diffusion of the Al self-interstitial along the Σ7 (321)[-111] symmetric tilt grain boundary in CsCl-type NiAl | DFT (r2SCAN) (remark: not checked against measurements; the defect's lowest form includes an antisite, and might come apart) | defect formation energy at the boundary minus that of the same defect in bulk NiAl -4.04 eV